Calculated properties

| Formula | System | Theory | Calculated minimum vertical gap between the valence and conduction bands [eV] |
|---|---|---|---|
| sperrylite (PtAs2) | r2SCAN-optimized structure | G0W0 from HSE06 | 1.33 |